Within Meep, on r2SCAN with the gap of HSE06, Zr2Ru3Sb2 (space group R3m) (gap: HSE06, wavelength: 450, period: 100, width: 30, height: 150) is found to have a wire-grid extinction ratio at 450 nm of 41.5 dB and a wire-grid transmittance at 450 nm of 68 %.